Calculated properties

According to r²SCAN, BaZr(BO3)2 (space group R-3) has a hole self-trapping energy of 0.75 eV and a depth of the hole polaron level of 2.02 eV.